Calculated properties

According to r²SCAN+rVV10, InSbSe (Pm, No. 6) has a lowest antisite pair formation energy of 1.78 eV.
At the r²SCAN+rVV10 level, the (1 0 0) surface of W₅Ta₆Ti (Immm, No. 71) shows a γ_surf of 3.24 J/m2.
At the r²SCAN+rVV10 level, AlAs shows a hydrogenic acceptor binding energy of 76.4 meV, a hydrogenic donor ionization energy E_D of 47.2 meV, a donor Bohr radius of 14.8 Å and a static permittivity ε_s in the screened Coulomb potential of a point charge of 10.1.
According to r²SCAN, against HSE06's band edges, Cu on Al's site in InAl3P4 (P-43m) has an E_C − E_D of 2.31 eV and an ionisation energy of the defect's deepest level with respect to the closer band edge of 0.94 eV.
At the r2SCAN level, Pt6B (C2/c) shows a formation energy of -0.10 eV per atom.
At the r2SCAN level, the (10-10) surface of Cu7Si2 (P-3m1) (remark: on the Cu2Si side of (10−10), next to Si) shows an E_ads(dissociated H₂O, adjacent fragments, r2SCAN) of -1.16 eV.
According to r2SCAN, the (2 1 2) surface of Ga₃V₁₂Ge (Pmmm, No. 47) has an electron work function of 4.05 eV.
At the RPA, on RPBE's structures level, the (111) surface of Zr2Rh6H (Fm-3m) shows a CO adsorption energy (RPA) of -1.86 eV.
At the HSE06, as a correction to r²SCAN level, the (1 0 0) surface of MoYO₃ (Pnma, No. 62) (remark: about 0.5 eV less on a face of like energy) shows an EA (HSE06) of 1.51 eV and an E_vac − E_VBM (HSE06) of 4.18 eV.
According to r2SCAN, HfCo3B2 (P6/mmm) has a mass per unit volume of 10.40 g cm⁻³, an E_hull (compound itself excluded from the hull) of 47 meV per atom, a cohesive energy (E_coh) of 5.98 eV per atom and a density of states at the Fermi energy of 0.33 per eV per atom.
According to r2SCAN, RaCa6O(PO4)4 (R-3m) has a volume of 13.1 Å³/atom.
According to r2SCAN, SnTi₁₅Bi₁₆O₅₆ (P-1, No. 2) has a mass per unit volume of 7.45 g cm⁻³, an E_hull (compound itself excluded from the hull) of 37 meV per atom and a cohesive energy (E_coh) of 5.40 eV per atom.
At the HSE06+D3 level, HgMg₂Te₃ (Cc, No. 9) shows a magnetic moment per atom of 0.00 μB per atom.
According to r2SCAN, Ba(O2)2 (C2/c) (remark: the magnetic order is undecided) has a magnetic moment per atom of 0.40 μB per atom.
At the HSE06 level, V₅Mg₈O₁₆ (P-1, No. 2) shows a calculated E_g of 1.85 eV.
According to HSE06, Zn₂GeSiN₄ (P2₁, No. 4) has a calculated lowest direct bandgap of 4.20 eV and a calculated E_gap with SO coupling of 4.20 eV.